DFT results

At the RPBE on r2SCAN geometries level, one impact of a neutral 75 eV Ar atom on dimerized Si(100) (2×1) with a single Cl chemisorbed on every dimer atom (at normal incidence onto a 0 K slab, aimed 0.1 Å from the highest Si, flight line 0.75 Å from Cl (height 1.9 Å above the top) and 0.10 Å from Si (at the top)) (remark: not checked against measurements; not converged with the k-mesh; a longer run might end differently; one trajectory, not a mean) shows a lasting energy change (of the relaxed slab and whatever left it, at rest, over the untouched slab and the free projectile) of 10.61 eV.
At the RPBE on r2SCAN geometries level, one impact of a neutral 25 eV Ar atom on α-quartz SiO₂(0001) with 9.7 geminal silanols per nm² plus 5.6 HF per nm² (θ = 0°, aim point 0.1 Å from the topmost Si atom, impact parameters 0.63 Å to O at 3.1 Å above the top and 0.63 Å to H at 2.6 Å above the top, T = 0 K) (remark: not checked against measurements; a longer run might end differently; one trajectory, not a mean) shows a lasting energy change (of the relaxed slab and whatever left it, at rest, over the untouched slab and the free projectile) of 0.83 eV.